First-principles data

With r2SCAN, we obtain for the V-Cr-Fe compound V4Cr3Fe2 (space group No. 164) a density of states at the Fermi energy of 0.71 per eV per atom.
With r2SCAN, we obtain for As3Cu4SbSr2 (space group No. 115) a density of states at the Fermi energy of 0.29 per eV per atom.
Calculations on MnPd3Ga2 (space group P4/mmm) with r2SCAN yield a density of states at the Fermi energy of 0.38 per eV per atom.
Calculations on the manganese boride Mn23B6 (space group No. 225) with r2SCAN yield a density of states at the Fermi energy of 0.57 per eV per atom.
Calculations on the Pd-Pt-Au compound Pd3Pt4Au2 (space group No. 156) with r2SCAN yield a density of states at the Fermi energy of 1.17 per eV per atom.
With r2SCAN, we obtain for Y3Ni4In7 (space group C2/m) a density of states at the Fermi energy of 0.48 per eV per atom.
Calculations on V2Rh5Si (space group Pbam) with r2SCAN yield a density of states at the Fermi energy of 0.76 per eV per atom.
Calculations on the calcium lanthanum titanium oxide Ca3LaTi4O12 (space group No. 6) with r²SCAN+U yield a density of states at the Fermi energy of 0.15 per eV per atom.
Calculations on the cobalt gallium germanide CoGaGe (space group No. 216) with r2SCAN yield a density of states at the Fermi energy of 0.61 per eV per atom.
With r2SCAN, we obtain for AsB2Fe5 (space group No. 140) a density of states at the Fermi energy of 0.43 per eV per atom.
Calculations on the Ca-Pt-Ag-Au compound Ca4PtAgAu2 (space group No. 166) with r2SCAN yield a density of states at the Fermi energy of 0.69 per eV per atom.
With r2SCAN, we obtain for Sr3Au3Ge2 (space group Cmcm) a density of states at the Fermi energy of 0.27 per eV per atom.
Calculations on the Sc-Ti-Cu compound Sc4TiCu5 (space group No. 123) with r2SCAN yield a density of states at the Fermi energy of 0.63 per eV per atom.
With r2SCAN, we obtain for the Ca-Sc-Au compound Ca5ScAu6 (space group No. 65) a density of states at the Fermi energy of 0.66 per eV per atom.
With r2SCAN, we obtain for the Re-Ir compound ReIr (space group No. 187) a density of states at the Fermi energy of 0.64 per eV per atom.
With r2SCAN, we obtain for the Ti-Rh-Au compound Ti3Rh4Au (space group No. 123) a density of states at the Fermi energy of 0.51 per eV per atom.
Calculations on the tin arsenide SnAs3 (space group No. 166) with r2SCAN yield a density of states at the Fermi energy of 0.22 per eV per atom.
With r²SCAN+rVV10, we obtain for the indium selenide In2Se (space group No. 141) a density of states at the Fermi energy of 0.22 per eV per atom.
Calculations on the Sr-In-Al compound Sr6In5Al (space group No. 65) with r2SCAN yield a density of states at the Fermi energy of 0.51 per eV per atom.
With r²SCAN+rVV10, we obtain for the strontium rhodium antimonide Sr3Rh2Sb4 (space group No. 12) a density of states at the Fermi energy of 0.43 per eV per atom.
With r2SCAN, we obtain for VIrPtZn (space group P4mm) a density of states at the Fermi energy of 0.37 per eV per atom.
With r2SCAN, we obtain for the Fe-Rh-Cu compound FeRh2Cu2 (space group No. 166) a density of states at the Fermi energy of 0.59 per eV per atom.
With r²SCAN+U, we obtain for the magnesium vanadium oxide MgV6O15 (space group No. 8) a density of states at the Fermi energy of 0.051 per eV per atom.
With r2SCAN, we obtain for the manganese nickel gold nitride MnNi2AuN (space group No. 123) a density of states at the Fermi energy of 0.42 per eV per atom.